Computed values

- Ir (Fm-3m), (111) cleavage through a layer of interstitial B, B areal density 3.91 nm⁻², i.e. 1 per 4 in-plane primitive cells, uncharged cell, interlayer spacing 2.22 Å at the cut: r2SCAN+rVV10 on r2SCAN geometries (remark: not checked against measurements) change in relaxed ideal work of fracture per B atom (energy at the new surface minus that in the bulk, negative if embrittling) -1.36 eV, relative change in relaxed work of separation with respect to the pure crystal -14.5 %, Griffith work of fracture after relaxation (both fracture surfaces together) 5.05 J/m^2